Computed values

tetragonal CuCr₂O₄ (I4₁/amd) by r2SCAN+U, quasi-harmonic to first order → r2SCAN+U mean linear CTE at room temperature 10.0 ppm/°C, r²SCAN+U average coefficient of linear thermal expansion between 300 and 1000 K 11.7 ppm/°C, average Grüneisen parameter at room temperature (r2SCAN+U) 1.78, thermal pressure coefficient (∂P/∂T)_V at room temperature (r2SCAN+U) 5.28 MPa/K
orthorhombic CuMnVO₄ (Cmcm) by r2SCAN+U+rVV10, quasi-harmonic to first order → r2SCAN+U mean linear CTE at room temperature 10.6 ppm/°C, r²SCAN+U average coefficient of linear thermal expansion between 300 and 1000 K 11.7 ppm/°C, average Grüneisen parameter at room temperature (r2SCAN+U) 1.39, thermal pressure coefficient (∂P/∂T)_V at room temperature (r2SCAN+U) 3.89 MPa/K
orthorhombic Mg₂MoO₄ (Pbca) by r2SCAN+U, quasi-harmonic to first order → r2SCAN+U mean linear CTE at room temperature 5.5 ppm/°C, r²SCAN+U average coefficient of linear thermal expansion between 300 and 1000 K 7.2 ppm/°C, average Grüneisen parameter at room temperature (r2SCAN+U) 0.95, thermal pressure coefficient (∂P/∂T)_V at room temperature (r2SCAN+U) 2.70 MPa/K
CaLaCrTiO6 (Pc) by r2SCAN+U, quasi-harmonic to first order → r2SCAN+U mean linear CTE at room temperature 7.9 ppm/°C, r²SCAN+U average coefficient of linear thermal expansion between 300 and 1000 K 9.4 ppm/°C, average Grüneisen parameter at room temperature (r2SCAN+U) 1.58, thermal pressure coefficient (∂P/∂T)_V at room temperature (r2SCAN+U) 4.43 MPa/K